DFT results

Within r²SCAN+rVV10, the reaction Si-O + H2O → Si-OH + H-O of one molecule with one Si-O bond in HfSiO$_4$ in the amorphous state (one reaction site chosen for a low transition state: 1.65 Å bond, attacked Si 4-fold coordinated by O, leaving O linked to 1 Si and 2 Hf, making angles of 102° and 127° with the bond) (remark: barely checked against measurements; a learned potential made the glass; other bonds change too; probably about 0.2 eV too low, to judge by coupled cluster on molecules; the search is unsure in glasses with a metal; the highest of 2 saddles; includes the molecule's move from another atom, where it may react more easily; the attacked bond doesn't fully break; a higher saddle may lie on the way) is found to have an activation barrier (from the molecule's lowest state beside the bond) of 0.36 eV. Within HSE06-D3(BJ)//r²SCAN+rVV10, the reaction Cl* + H* → HCl(g) (recombinative desorption) at the two atoms of one dimer (Si-Cl and Si-H) on Si(001)-2×1 with H background coverage around the reaction site and one C atom just beneath that site (in-plane supercell area 2.36 nm²) (remark: r2SCAN+rVV10 missed its lab check on barriers; no saddle was found) is found to have an activation barrier of 3.16 eV. Within RPBE//r²SCAN+rVV10, the reaction SiH3CH3(g) → SiH2CH3* + H* (dissociative adsorption) at the two atoms of one dimer (bare Si and bare Si) on clean Si(001)-(2×1) with a single subsurface Ga dopant atom just under the site (in-plane supercell area 2.36 nm²) (remark: r2SCAN+rVV10 missed its lab check on barriers) is found to have an activation barrier (from the adsorbed state) of 0.24 eV, a transition-state energy (relative to the separated reactants) of 0.33 eV, a reverse barrier of 1.95 eV and an overall barrier (largest rise from any state to a later one) of 0.33 eV. Within HSE06-D3(BJ)//r²SCAN+rVV10, the etch step (*N)2(*NH)Si(NH2) + H2O(g) → (*N)2(*NH)Si(OH) + NH3(g) (H2O replacing NH2) on β-Si$_3$N$_4$(0001) passivated by 6.0 NH$_2$ and 6.0 NH per nm² (1.50 nm² slab cell) (remark: r2SCAN+rVV10 missed its lab check on barriers) is found to have an activation barrier (from the adsorbed state) of 1.61 eV, a transition-state energy (relative to the separated reactants) of 1.20 eV and a reverse barrier (from the adsorbed products) of 2.12 eV. Within RPBE//r²SCAN+rVV10, the reaction SiH3Cl(g) → SiH2Cl* + H* (dissociative adsorption) at the two atoms of one dimer (bare Si and bare Si) on otherwise H-passivated Si(001)-2×1 surface (in-plane supercell area 2.36 nm²) (remark: r2SCAN+rVV10 missed its lab check on barriers) is found to have an activation barrier (from the adsorbed state) of 0.12 eV, a transition-state energy (relative to the separated reactants) of 0.12 eV and a reverse barrier of 1.90 eV. Within rev-vdW-DF2//r²SCAN+rVV10, the reaction Ru(tmm)(CO)2* + H2 → Ru(tmm)(CO)(H2)* + CO on AlN(0001), with NH2 on three in four of the top Al atoms and NH3 on the rest, carrying the product of Ru(tmm)(CO)3 → Ru(tmm)(CO)2* + CO (in-plane cell area 1.00 nm²) (remark: not checked against measurements; the adsorbed and transition states count from slightly different forms of the surface; the polar slab has an unscreened field; the precursor's own reaction is doubtful; the reference surface relaxed to a lower form) is found to have an activation barrier (from the adsorbed state) of 2.14 eV. The reaction O-H* + Si2Cl6 → O-Si(SiCl3)Cl2* + HCl on amorphous SiO2 with 4.1 OH per nm² (1.45 nm² cell) was studied in ωB97M-V//r²SCAN+rVV10 (remark: r2SCAN+rVV10 missed its lab check on barriers; one patch of a glass that a learned potential made; the saddle may be that of another motion; the slab has a lower form), where its activation barrier (from the adsorbed state) equals 0.86 eV and its transition-state energy (relative to the separated reactants) equals 0.02 eV. The reaction C6H6N* + H* → aniline at a full inhibitor layer of aniline (bound by aniline + OH* → C6H6N* + H2O; 3.6 per nm²) on native oxide of Co metal (wurtzite CoO(0001) model, 5.7 bridging OH groups per nm²) (in-plane cell area 1.40 nm²) was studied in r²SCAN+rVV10 (remark: this method missed its lab check on layers' densities and losses; a lower path may exist), where its activation barrier equals 0.87 eV. The ligand transfer F* + AlCl(CH3)2 → Cl* + AlF(CH3)2, which hands Cl to a top Al atom (originally bonded to 3 O and 3 F; already with 2 Cl in place of as many F) on (0001) surface of fluorinated α-Al$_2$O$_3$, 15.3 F atoms/nm² (1.37 nm² slab cell) was studied in r²SCAN+rVV10 (remark: this method missed its lab check on barriers; a lower path may exist; a surface atom is also pulled from its site), where its activation barrier (from the adsorbed state) equals 1.53 eV, its transition-state energy (relative to the separated reactants) equals 1.12 eV and its reverse barrier (from an intermediate) equals 1.32 eV. The reaction Si-CH3 + HCl → Si-Cl + CH4 of one molecule with one Si-CH3 bond in hydrogenated amorphous SiCN with 39 atomic percent hydrogen (simulated as Si$_{36}$N$_{22}$C$_{28}$H$_{54}$) (for the bond with the lowest-energy transition state found) was studied in PBE0-D3(BJ) on r²SCAN+rVV10 geometries (remark: barely checked against measurements; the glass is a bond-switching model; probably about 0.2 eV too low, to judge by coupled cluster on molecules; a higher saddle may lie on the way), where its activation barrier (from the molecule's lowest state beside the bond) equals 0.94 eV. The etch step *AsH + HCl(g) → Cl (on 2 Ga) + *AsH-H (HCl splitting its H-Cl bond) on GaAs(100)-(2×2), ending in As dimers with one H each (1.28 nm² slab cell) was studied in r²SCAN+rVV10 (remark: not checked against measurements), where its activation barrier (from the adsorbed state) equals 0.89 eV, its transition-state energy (relative to the separated reactants) equals 0.56 eV, its reverse barrier equals 1.24 eV and its overall barrier (largest rise from any state to a later one) equals 0.89 eV. Within HSE06-D3(BJ)//r²SCAN+rVV10, the reaction Ge2H6 → GeH2* + H* + GeH3* (in which further bonds part too) on bare Si0.5Ge0.5(100), with buckled dimers (p(2×2)) (1.22 nm² cell) (remark: r2SCAN+rVV10 missed its lab check on barriers; a lower path may exist; one random arrangement of the alloy) is found to have an activation barrier (from the adsorbed state) of 0.61 eV and a transition-state energy (relative to the separated reactants) of -0.28 eV. Within HSE06-D3(BJ)//r²SCAN+rVV10, the reaction PH3(g) → PH2* + H* (dissociative adsorption) at neighbouring atoms of two dimers in one row (bare Ge and bare Ge) on bare Ge(001)-2×1 surface (in-plane supercell area 2.56 nm²) (remark: r2SCAN+rVV10 missed its lab check on barriers) is found to have an activation barrier (from the adsorbed state) of 0.75 eV, a transition-state energy (relative to the separated reactants) of -0.38 eV and a reverse barrier of 0.99 eV. The reaction C2H5O* + H* → EtOH at a full inhibitor layer of ethanol (bound by EtOH + OH* → C2H5O* + H2O; 5.9 per nm²) on a-HfO$_2$ slab with 6.7 surface OH per nm² (in-plane cell area 1.19 nm²) was studied in rev-vdW-DF2//r²SCAN+rVV10 (remark: r2SCAN+rVV10 missed its lab check on layers' densities and losses; one patch of a glass that a learned potential made), where its activation barrier equals 0.48 eV, its reaction energy (to the adsorbed products) equals 0.15 eV, its reaction energy (to the separated products) equals 0.88 eV and its desorption energy of the gaseous product equals 0.73 eV. Within r²SCAN+rVV10, the reaction Si-O + H2O → Si-OH + H-O of one molecule with one Si-O bond in carbon-doped oxide (SiCOH) with two CH3 for every three Si (amorphous Si$_{27}$C$_{18}$O$_{45}$H$_{54}$ model) (for the bond with the lowest-energy transition state found) (remark: barely checked against measurements; the glass is a bond-switching model; probably about 0.2 eV too low, to judge by coupled cluster on molecules) is found to have an activation barrier (from the molecule's lowest state beside the bond) of 1.31 eV. Within RPBE//r²SCAN+rVV10, the etch step *WCl4 + *Cl → WCl5(g) (the W is an adatom, and takes Cl from the terrace) on W(110) with 5.3×10¹⁴ Cl/cm² on its terrace (1.13 nm² slab cell) (remark: not checked against measurements; a higher saddle may lie on the way) is found to have an activation barrier of 0.46 eV and a reverse barrier (from the adsorbed products) of 0.19 eV. The reaction Al(CH3)3(g) + H* → Al(CH3)2* + CH4(g) (exchange with a surface group; the molecule's C atom bonds to the surface group's H atom, and the rest of the molecule stays on the surface) at a surface N atom on H-covered GaN(000-1) (H on three top atoms in four, 1.05 nm² cell) was studied in ωB97M-V//r²SCAN+rVV10 (remark: not checked against measurements), where its activation barrier (from the adsorbed state) equals 1.58 eV, its transition-state energy (relative to the separated reactants) equals -0.80 eV and its reverse barrier (from the adsorbed products) equals 1.10 eV. Within rev-vdW-DF2//r²SCAN+rVV10, the reaction Mo(cht)(CO)3 → Mo(cht)(CO)2* + CO (Mo(cht)(CO)3 = tricarbonyl(cycloheptatriene)molybdenum) on O-terminated TiN(111) with 1 ML O on the sites of the next N layer and H on 1/3 of the O atoms (in-plane cell area 0.93 nm²) (remark: r2SCAN+rVV10 missed its lab check on barriers; a higher saddle may lie on the way) is found to have an activation barrier (from the adsorbed state) of 1.69 eV and a transition-state energy (relative to the separated reactants) of 0.86 eV. Within r²SCAN+rVV10, the reaction Si (adatom) + Ga (top layer) → Si (top layer) + Ga (adatom) (an adatom's exchange into the top layer) on clean (110) face of GaP (in-plane supercell area 1.25 nm²) (remark: not checked against measurements) is found to have an activation barrier of 0.83 eV, a reverse barrier of 1.63 eV and an overall barrier (largest rise from any state to a later one) of 0.83 eV. Within r²SCAN+rVV10, the reaction Ru(dmbd)(CO)3 → Ru(dmbd)(CO)2* + CO* (Ru(dmbd)(CO)3 = tricarbonyl(2,3-dimethylbutadiene)ruthenium) on Mo (110), bare (in-plane cell area 1.12 nm²) (remark: this method missed its lab check on barriers; a lower path may exist) is found to have an activation barrier (from the adsorbed state) of 0.38 eV and a transition-state energy (relative to the separated reactants) of -5.22 eV. The reaction hexyne → C6H9* + H* (by C-H scission; hexyne = 3-hexyne) on bare Cu(111) (0.88 nm² cell) was studied in rev-vdW-DF2//r²SCAN+rVV10 (remark: r2SCAN+rVV10 missed its lab check on barriers), where its activation barrier (from the adsorbed state) equals 1.21 eV and its transition-state energy (relative to the separated reactants) equals -0.20 eV. The etch step *ZrF4 + *O + HF(g) + H2O(g) → *ZrF4-F + *O-H + H2O(g) (HF splitting its H-F bond over ZrF4 and O, with H2O as the proton's relay) on fluorinated monoclinic ZrO2(-111), with 18.0 F per nm² (at a site with one Zr that starts bonded to O at 1.97, O at 1.99, O at 2.24, F at 2.02, F at 2.07, F at 2.16 and F at 2.36 Å, 1.33 nm² cell) was studied in r²SCAN+rVV10 (remark: not checked against measurements; a barrierless path may exist; a better way to the gas may need less; a higher saddle may lie on the way; no saddle was found; the surface is metastable, as it has a lower form), where its activation barrier (from the start of the path) equals 2.28 eV. The reaction Hf(OiPr)4 → C12H27HfO4* + H* (by C-H scission; Hf(OiPr)4 = tetraisopropoxohafnium) on Ru (0001), bare (in-plane cell area 1.57 nm²) was studied in RPBE//r²SCAN+rVV10 (remark: r2SCAN+rVV10 missed its lab check on barriers), where its activation barrier (from the adsorbed state) equals 0.54 eV and its transition-state energy (relative to the separated reactants) equals 1.51 eV. Within HSE06-D3(BJ)//r²SCAN+rVV10, the reaction O-H* + SnMe4 → O-SnMe3* + CH4 (first ligand exchange) on hydroxylated β-Ga2O3(010), with 5.8 terminal OH and 5.8 bridging OH per nm² (1.37 nm² cell) (remark: r2SCAN+rVV10 missed its lab check on barriers) is found to have an activation barrier (from the adsorbed state) of 1.47 eV, a transition-state energy (relative to the separated reactants) of 0.83 eV, a reverse barrier (from the adsorbed products) of 2.08 eV and an overall barrier (largest rise from any state to a later one, desorption included) of 1.47 eV.